r²SCAN predicts that Rh<sub>2</sub>Ni<sub>3</sub>Cr (C2/m) has a mean Cr Bader volume of 9.9 Å^3, a mean Ni Bader volume of 11.1 Å^3 and a mean Rh Bader volume of 14.8 Å^3. r²SCAN gives KF<sub>5</sub> (P-1) a mean K Bader volume of 20.0 Å^3 and a mean F Bader volume of 14.2 Å^3. r²SCAN gives AuCeSiH (P-3m1) a mean Ce Bader volume of 20.1 Å^3, a mean Au Bader volume of 25.8 Å^3, a mean Si Bader volume of 15.1 Å^3 and a mean H Bader volume of 6.8 Å^3. r2SCAN+rVV10 gives NpNa<sub>3</sub>Sb<sub>2</sub>Te<sub>6</sub> (C2/m) a mean Na Bader volume of 10.2 Å^3, a mean Np Bader volume of 24.0 Å^3, a mean Sb Bader volume of 25.0 Å^3 and a mean Te Bader volume of 46.0 Å^3.